First-principles data

compound  case  functional  remark  normal translational energy En of H at time 1.71 fs [eV]  normal translational energy En of H at time 4 fs [eV]  normal translational energy En of H at time 9.06 fs [eV]  normal translational energy En of H at time 15.49 fs [eV]  normal translational energy En of H at time 22.61 fs [eV]
amorphous Si₃N₄ bearing fluorine and NH in a rearranged geometry  recoil ejection of H from the surface, single trajectory, topmost H bonded to 1 surface N atom and given 5.804 eV of kinetic energy along the outward normal, 1.16 nm² supercell, T = 0 K  r2SCAN molecular dynamics  a learned potential made the glass  3.92  1.41  0.27  0.29  0.28